CaV2O6 (C2/m), -3% biaxial strain in the (001) plane | HSE06 | computed E$_{g}$ 4.57 eV
Ge1 La1 Ni1 (P4/nmm, no. 129), lattice fixed to that of LaRuGe | vdW-DF3-opt1 | computed E$_{g}$ 0.00 eV
Ca1 O6 Sb2 Sn1 (R3, no. 146) | TM | formation energy -1.85 eV/atom
Ga1 Mg1 Ru1 (Pmmm, no. 47), +2.4% (100) biaxial strain | vdW-DF-C09 | wavenumber of the lowest-lying optical phonon at the Brillouin zone centre (negative if imaginary) 140.7 1/cm
Cl1 I1 O2 Tl2 (Pmm2, no. 25), +3.6% (001) biaxial strain | rVV10 | DOS near E$_{F}$ (about ±0.2 eV) 0.244 states/eV per atom | strain energy E$_{s}$ 17.41 meV/atom | mean in-plane stress σ$_{∥}$ (positive = tensile) 3.113 GPa
Ba2Ni2In (R-3m), at 2 GPa | r2SCAN (remark: without LO-TO splitting) | highest phonon wavenumber at q = 0 (without LO–TO splitting) 230 1/cm
rutile tin dioxide, under uniaxial strain of +1.6% in the [110] direction | LAK | strain energy E$_{s}$ 3.191 meV/atom | σ (uniaxial, tension positive) 5.513 GPa
Mo1 Pt1 Zn1 (P4mm, no. 99) | PBEsol | volume per atom 14.5 Å³ per atom